First-principles data

| crystal | case | theory | remark | solute segregation energy with respect to its preferred site in bulk NiSi (negative = favourable) [eV] |
|---|---|---|---|---|
| interstitial O at the asymmetric 104° grain boundary (2 -3 5)/(-1 0 -1) in MnP-type NiSi | site ranked 19 of 156 from the most stable by a learned potential, 0.79 solute atoms per nm² | RPBE | not checked against measurements; may depend on the cell's size | -1.15 |